DFT (PBEsol) predicts that CuTiF6 (Immm, No. 71) (in the CuZrF6 lattice) has a mean nearest-neighbour (NN) spacing of 1.928 Å and a mean bond length between the Ti site and its 6 nearest neighbours of 1.903 Å.

r2SCAN meta-GGA predicts that SrLaCuS3 (Cmcm, No. 63) (uniaxial [010] strain of +1.6%, laterally clamped) has a mean nearest-neighbour (NN) spacing of 2.560 Å, a shortest La nearest-neighbour distance of 2.873 Å and a distance from La to its farthest first-shell neighbor of 2.896 Å.

r2SCAN meta-GGA gives CuAsN2 (I-42d, No. 122) (in the CuPN2 lattice) a mean nearest-neighbour (NN) spacing of 1.799 Å and a mean bond length between the As site and its 4 nearest neighbours of 1.747 Å.

DFT (PBEsol) gives MnPd (P4/mmm) (+1.5% uniaxial strain along [001], other dimensions held) a mean nearest-neighbour (NN) spacing of 2.692 Å, a shortest Mn nearest-neighbour distance of 2.692 Å and a distance from Mn to its farthest first-shell neighbor of 2.783 Å.

HSE06 hybrid DFT gives Te2SeSO8 (Cm, No. 8) (uniaxial [100] strain of -2.4%, laterally clamped) a mean nearest-neighbour (NN) spacing of 1.703 Å, a shortest O nearest-neighbour distance of 1.502 Å and a distance from O to its farthest first-shell neighbor of 2.025 Å.

r2SCAN meta-GGA gives Y5Si3 (P6_3/mcm, No. 193) (in the Y5Ge3 lattice) a mean nearest-neighbour (NN) spacing of 2.959 Å and a mean bond length between the Si site and its 11 nearest neighbours of 3.228 Å.

HSE06 hybrid DFT predicts that SiO2 (P6_322, No. 182) (uniaxial [11-20] strain of -2.4%, laterally clamped) has a mean nearest-neighbour (NN) spacing of 1.605 Å, a shortest O nearest-neighbour distance of 1.602 Å and a distance from O to its farthest first-shell neighbor of 1.610 Å.

HSE06 hybrid DFT predicts that NaLaIn2I6 (R3, No. 146) (uniaxial [0001] strain of -4.5%, laterally clamped) has a mean nearest-neighbour (NN) spacing of 3.216 Å, a shortest Na nearest-neighbour distance of 3.167 Å and a distance from Na to its farthest first-shell neighbor of 3.264 Å.

HSE06 hybrid DFT predicts that K2Li4Ac2BiSb3 (Cm, No. 8) (in the Rb2Li4Ac2BiSb3 lattice) has a mean nearest-neighbour (NN) spacing of 3.060 Å and a mean bond length between the K site and its 12 nearest neighbours of 3.814 Å.

r2SCAN meta-GGA gives Au8In2SnPbSb4 (Cmmm, No. 65) ([100]–[010] shear strain: +3%) a mean nearest-neighbour (NN) spacing of 2.825 Å, a shortest In nearest-neighbour distance of 2.779 Å and a distance from In to its farthest first-shell neighbor of 2.868 Å.

r2SCAN meta-GGA gives LaFeSi3 (I4mm, No. 107) (uniaxial [110] strain of -4.5%, laterally clamped) a mean nearest-neighbour (NN) spacing of 2.384 Å, a shortest Fe nearest-neighbour distance of 2.250 Å and a distance from Fe to its farthest first-shell neighbor of 2.258 Å.

r2SCAN meta-GGA gives Hf5Ru3 (P4/mmm, No. 123) (in the Ti5Ru3 lattice) a mean nearest-neighbour (NN) spacing of 2.646 Å and an avg. 1NN shell distance (Hf site) of 2.860 Å.

r2SCAN meta-GGA gives ZrPt4Au4 (I4/mmm) (+2.25% shear strain between [100] and [001]) a mean nearest-neighbour (NN) spacing of 2.826 Å, a shortest Au nearest-neighbour distance of 2.838 Å and a distance from Au to its farthest first-shell neighbor of 2.915 Å.

r2SCAN meta-GGA predicts that W2O5 (C2/c, No. 15) (-3% biaxial strain parallel to (001), zero out-of-plane strain) has a mean nearest-neighbour (NN) spacing of 1.871 Å, a shortest W nearest-neighbour distance of 1.842 Å and a distance from W to its farthest first-shell neighbor of 2.076 Å.

DFT (PBEsol) gives Pd2FeCo (Imm2, No. 44) (in the Mn2FeCo lattice) a mean nearest-neighbour (NN) spacing of 2.292 Å and a mean bond length between the Pd site and its 8 nearest neighbours of 2.471 Å.

rev-vdW-DF2 gives VPtS2Te2 (P2/m, No. 10) (in the NbPtS2Te2 lattice) a mean nearest-neighbour (NN) spacing of 2.504 Å and a mean bond length between the V site and its 4 nearest neighbours of 2.380 Å.